{"formula": "HfTaCo3Ga intermetallic", "sg": "Cmc21, no. 36", "xc": "r2SCAN meta-GGA", "shear modulus [GPa]": 66, "Young's modulus [GPa]": 175}
{"formula": "Al24HOsRe23Si24", "sg": "P1, no. 1", "case": "NSP calculation", "xc": "r2SCAN meta-GGA", "formation energy [eV/atom]": -0.44}